formula & symmetry & theory & electron effective mass me* along the b direction [mₑ] \\
\hline
monoclinic K3ClF6 & #14 & r2SCAN & 24 \\